Simulation summary

When interstitial H near the interface between nitrided SiO2 and the polar faces of 4H-SiC (4.7 Å into the 4H-SiC from interface 2, the C face, (000-1), of 4H-SiC against nitrided SiO2, bonded to 1 C at charge +1, bonded to 4 Si at charge -1) is calculated with HSE06 (remark: one site in one model; a metastable level; its depth differs with its charge; this method missed its lab check; includes rebonding), the vertical 0 → -1 trap level referenced to the VBM of 4H-SiC is 2.00 eV, the structural relaxation energy after vertical charging, q = 0 to q = -1 is 0.72 eV, the vertical -1 → 0 trap level referenced to the VBM of 4H-SiC is 0.61 eV, the structural relaxation energy after vertical charging, q = -1 to q = 0 is 0.68 eV and the mass-weighted atomic displacement on charge capture or emission, ΔQ (0/-1) is 4.1 amu^½ Å.